compound  space group  case  functional  remark  result
monoclinic Ta₃WCu₄Al₄  Cm, no. 8  neutral Cu_Al center (next to 2 Al, 4 Cu and 6 Ta), 36 atoms/cell  r²SCAN  -  average outward relaxation of the first-neighbor shell around the defect -0.022 Å; largest displacement magnitude among host-lattice atoms 0.063 Å
orthorhombic gallium(III) arsenate  C222₁, no. 20  (110) surface plane, 10.0-Å-thick slab  MACE-MPA-0+D3(BJ) (machine-learned potential)  -  E_surf 0.79 J m-2
tetragonal Y₃Ge₂  P4/mbm, no. 127  (100) surface plane, 3.8-Å-thick slab  r²SCAN+D3(BJ)  -  DOS near EF (about ±0.2 eV) 1.427 states/eV per atom
SnGe5Si2  Pmm2  Pb substituting for Sn, 1 in 4  r²SCAN  -  lattice constant a 4.054 Å; cell length b 8.102 Å; c 5.741 Å; mean dopant-site bond length (CN = 4) 2.642 Å; volume change per atom 0.535 %
trigonal Sc₂HfN₃  P-3m1, no. 164  C_N center (next to 3 Hf and 3 Sc), sublattice concentration 1/12  PBEsol  -  substitution energy E_sub 2.31 eV
Cd2Zn3Se5  I-4m2  Au substituting for Zn (site 1 of 2), 1 in 9  r²SCAN+SOC  doubtful: it includes the strain energy of another functional's geometry  substitution energy E_sub 2.54 eV
Y3Pt2Ni  P21/m  -  PBEsol  -  incompressibility 101 GPa
monoclinic Zn₂ZrF₈  C2/m, no. 12  (100) surface plane, 9.4-Å-thick slab  HSE06  -  ionisation energy 9.77 eV
VW3Se8  Pmm2  neutral W vacancy (site 3 of 3), 24-atom cell  r²SCAN+D3(BJ)  doubtful  electron spin polarization in an energy window around EF -7.96 %; net μ_spin per cell 1.627 μ_B
monoclinic HfMoSb₄  Cm, no. 8  Bi_Sb center (next to 3 Hf and 2 Mo), sublattice concentration 1/32  HSE06  -  substitution energy E_sub 0.60 eV
tetragonal Sc₃Pd₂Cu  P4/mmm, no. 123  (110) surface plane, 9.2-Å-thick slab  r²SCAN+D3(BJ)  doubtful  DOS near EF (about ±0.2 eV) 0.637 states/eV per atom
tetragonal In₅Al₂As₇  I-4m2, no. 119  Cd_In center (site 3 of 3), sublattice concentration 1/10  TASK  doubtful: the moment doesn't fit the electron count, so bands are partly filled on this k-mesh  net μ_spin per cell 0.521 μ_B; largest single-site spin moment (m_max) 0.059 μ_B